Simulation summary

| crystal | symmetry | functional | result |
|---|---|---|---|
| orthorhombic lutetium scandium oxide (LuScO3) | Pnma, orthorhombic | r2SCAN + SOC | valence-band spin-splitting energy 0.00 meV; valence-band spin-splitting strength αv 0.00 eV Å; spin splitting ΔCB 0.00 meV; k-linear conduction-band spin-splitting coefficient 0.00 eV Å |
| K3Fe5F15 | Pbam | HSE06 | max. abs. magnetic moment per Fe atom (within atomic spheres) 4.10 Bohr magnetons; max. abs. magnetic moment per F atom (within atomic spheres) 0.12 Bohr magnetons |
| tetragonal HfPd5In4 | P4/mmm, tetragonal | r²SCAN | 5d-projected electron count per Hf site in the occupied bands 2.8; band center ε_5d − EF of occupied Hf states -3.23 eV; 4d-projected electron count per Pd site in the occupied bands 9.3; band center ε_4d − EF of occupied Pd states -3.50 eV; 5s-projected electron count per In site in the occupied bands 1.0; band center ε_5s − EF of occupied In states -6.57 eV |
| rhombohedral CaSc2TiO6 | R3, rhombohedral | r²SCAN | bulk/shear modulus ratio 2.25; vl 8.44 km s⁻¹; S-wave velocity VS 4.46 km s⁻¹; average speed of sound 4.99 km s⁻¹; Debye temp. 651 K; κ_min 1.9 W/m·K |